DFT results

At the G0W0 from r2SCAN (with r2SCAN's spin-orbit coupling added) level, AlAsO3 in R-3 shows a theoretical G0W0+SOC direct band gap of 6.91 eV and a theoretical G₀W₀+SOC gap difference Eg(direct) − Eg(fundamental) of 0.45 eV. At the G0W0 from r2SCAN (with r2SCAN's spin-orbit coupling added) level, ZnBeTe2 in P-4m2 shows a theoretical G0W0+SOC direct band gap of 2.98 eV and a theoretical G₀W₀+SOC gap difference Eg(direct) − Eg(fundamental) of 0.26 eV. According to G0W0 from r2SCAN (with r2SCAN's spin-orbit coupling added), pyrochlore Hg2Nb2O7 has a theoretical G0W0+SOC direct band gap of 2.34 eV and a theoretical G₀W₀+SOC gap difference Eg(direct) − Eg(fundamental) of 0.56 eV. According to G0W0 from r2SCAN (with r2SCAN's spin-orbit coupling added), chalcopyrite CdSiAs2 has a theoretical G0W0+SOC direct band gap of 1.45 eV and a theoretical G₀W₀+SOC gap difference Eg(direct) − Eg(fundamental) of 0.00 eV. According to G0W0 from r2SCAN (with r2SCAN's spin-orbit coupling added), Sr2MgWO6 in I4/m has a theoretical G0W0+SOC direct band gap of 5.07 eV and a theoretical G₀W₀+SOC gap difference Eg(direct) − Eg(fundamental) of 0.02 eV. At the G0W0 from r2SCAN (with r2SCAN's spin-orbit coupling added) level, GeI2Cl in C2/m shows a theoretical G0W0+SOC direct band gap of 3.96 eV and a theoretical G₀W₀+SOC gap difference Eg(direct) − Eg(fundamental) of 0.08 eV. At the G0W0 from r2SCAN (with r2SCAN's spin-orbit coupling added) level, Cd5TeSe4 in R3m shows a theoretical G0W0+SOC direct band gap of 0.81 eV and a theoretical G₀W₀+SOC gap difference Eg(direct) − Eg(fundamental) of 0.00 eV. According to G0W0 from r2SCAN (with r2SCAN's spin-orbit coupling added), BiZrO4 in P-1 has a theoretical G0W0+SOC direct band gap of 2.34 eV and a theoretical G₀W₀+SOC gap difference Eg(direct) − Eg(fundamental) of 0.00 eV. According to G0W0 from r2SCAN (with r2SCAN's spin-orbit coupling added), SrCaGe in Pnma has a theoretical G0W0+SOC direct band gap of 1.01 eV and a theoretical G₀W₀+SOC gap difference Eg(direct) − Eg(fundamental) of 0.02 eV. At the G0W0 from r2SCAN (with r2SCAN's spin-orbit coupling added) level, CaBi2Se4 in R-3m shows a theoretical G0W0+SOC direct band gap of 0.77 eV and a theoretical G₀W₀+SOC gap difference Eg(direct) − Eg(fundamental) of 0.00 eV. At the G0W0 from r2SCAN (with r2SCAN's spin-orbit coupling added) level, Sb4Se3S3 in Pmc21 shows a theoretical G0W0+SOC direct band gap of 1.59 eV and a theoretical G₀W₀+SOC gap difference Eg(direct) − Eg(fundamental) of 0.12 eV. According to G0W0 from r2SCAN (with r2SCAN's spin-orbit coupling added), HfS3 in P21/m has a theoretical G0W0+SOC direct band gap of 2.40 eV and a theoretical G₀W₀+SOC gap difference Eg(direct) − Eg(fundamental) of 0.04 eV.